Simulation summary

tetragonal NaTaO3 (P4/mbm), (100) surface / r2SCAN / surface energy per unit area: 1.2 J/m^2
PdGa2 (Fm-3m), (111) surface / r2SCAN / surface energy per unit area: 1.0 J/m^2
Zr5Al3 (I4/mcm), (112) surface / r2SCAN / surface energy per unit area: 1.9 J/m^2
Ti2V2Ni (I4/mmm), (107) surface, no spin / r2SCAN / surface energy per unit area: 2.4 J/m^2
In2Ti5N3 (indium titanium nitride) (No. 166), (01-18) slab / r2SCAN / surface energy per unit area: 1.7 J/m^2
Ge1 Sb1 Se1 (No. 52), (001) slab / r²SCAN+rVV10 / surface energy per unit area: 0.1 J/m^2
eta-Ti3NiAl2N, (110) slab, non-spin-polarized / r2SCAN / surface energy per unit area: 2.4 J/m^2
YMgCd (P-62m), (10-11) surface / r2SCAN / surface energy per unit area: 1.1 J/m^2
In3 P1 Te3 (No. 160), (12-32) slab / r²SCAN+rVV10 (remark: perhaps lowered by a distortion) / surface energy per unit area: 0.6 J/m^2
Ag1 Cd1 F1 Se1 (No. 51), (210) slab / r2SCAN (remark: perhaps lowered by a distortion) / surface energy per unit area: 0.1 J/m^2
Hf2CuAl3 (R-3m), (11-20) surface / r²SCAN+rVV10 / surface energy per unit area: 2.2 J/m^2
Fe-Ni compound Fe8Ni (No. 139), (310) slab / r2SCAN / surface energy per unit area: 2.6 J/m^2
ordered HgSe0.25S0.75 (No. 215), (211) slab / r²SCAN+rVV10 / surface energy per unit area: 0.3 J/m^2
protactinium pentachloride (No. 15), (111) slab / r²SCAN+rVV10 (remark: perhaps lowered by a distortion) / surface energy per unit area: 0.1 J/m^2
PrPd4Sb2 (praseodymium palladium antimonide) (No. 136), (111) slab / r2SCAN / surface energy per unit area: 1.1 J/m^2
Sc-Ag-Al compound ScAgAl2 (No. 123), (210) slab / r2SCAN / surface energy per unit area: 1.4 J/m^2
KIr2Sb2 (potassium iridium antimonide) (No. 139), (001) slab / r²SCAN+rVV10 / surface energy per unit area: 0.4 J/m^2
1T-zirconium diselenide (No. 164), (0001) slab / r²SCAN+rVV10 / surface energy per unit area: 0.2 J/m^2
Hf6Zr3N (hafnium zirconium nitride) (No. 36), (100) slab / r2SCAN / surface energy per unit area: 1.9 J/m^2
NiMnFeO4 (nickel manganese iron oxide) (No. 74), (110) slab / r2SCAN / surface energy per unit area: 1.2 J/m^2
Y3C5 (yttrium carbide) (No. 123), (211) slab / r2SCAN / surface energy per unit area: 1.2 J/m^2
CuCd2InS4 (I-42m), (101) surface / PBEsol / surface energy per unit area: 0.5 J/m^2
LN-type zinc metastannate, (11-26) slab / r2SCAN (remark: may be polar) / surface energy per unit area: 1.6 J/m^2
Cs1 Se3 Te1 (No. 14), (100) slab / r²SCAN+rVV10 / surface energy per unit area: 0.4 J/m^2